Calculated properties

[r2SCAN meta-GGA] V2Zr2C3 (space group Pm): shear modulus = 119 GPa, Young's modulus = 299 GPa